Zn2Sr2O2TeSe in #156, calculated at 300 K / r2SCAN / median group velocity vg of the heat carriers in the most thermally resistive direction 1.8 km s⁻¹ / κ-weighted median phonon lifetime for transport along the least conductive direction 16 ps
BaSiTeO6 in #163, calculated at 300 K / r2SCAN / median group velocity vg of the heat carriers in the direction of maximum thermal conductivity 2.2 km s⁻¹ / median lifetime of phonons carrying heat along the best-conducting direction 11 ps
Sr2CaAl2P4 in C2/m, at 600 K / r2SCAN / median group velocity vg of the heat carriers in the direction of maximum thermal conductivity 2.0 km s⁻¹ / median lifetime of phonons carrying heat along the best-conducting direction 2.5 ps
TiNaRbO3 in #15, calculated at 300 K / r2SCAN / median group velocity vg of the heat carriers in the most thermally resistive direction 2.1 km s⁻¹ / κ-weighted median phonon lifetime for transport along the least conductive direction 7.7 ps